According to r2SCAN+rVV10, WTiMo₂Te₈ (Pmm2, #25) has a lattice parameter along the a axis of 3.575 angstrom, a lattice constant b of 14.03 angstrom, a lattice constant c of 6.228 angstrom, a mass density of 7.675 g cm⁻³, a nearest-neighbor distance averaged over all atoms of 2.729 angstrom and a minimum first-shell coordination distance d_min of W of 2.729 angstrom.
At the WC level, Sr₂MgSbAs (Cmc2₁, #36) shows a hole effective mass mh* harmonically averaged over directions of 0.392 mₑ and a ΔE_mix vs. Cmc21 Sr₂MgSb₂ and Cmc21 Sr₂MgAs₂ of -6.081 meV atom⁻¹.
At the mTASK level, Ge₃Sn (R3̄m, #166) shows a DOS within ~0.2 eV of EF of 0.021 states/eV per atom.
According to HSE06, Zr3Pd4BiAs3 (I222) has a volume of 21.1 A^3/atom.
According to HSEsol, SrPdF6 (Fm-3m) (+3% biaxial strain in the (001) plane, other dimensions held) (remark: without LO-TO splitting) has a highest phonon wavenumber at q = 0 (without LO–TO splitting) of 630 cm-1.
According to PET-OMAD-S (machine-learned potential), CGe₁₂Si₃ (P3m1, #156) has a heat of formation of 0.17 eV atom⁻¹.
According to r2SCAN, Cs3AuBr2 (I4/mmm) has a volume of 48.7 A^3/atom.
According to WC, Mg₄HfSnO₈ (F4̄3m, #216) has a volume of 11.5 A^3/atom.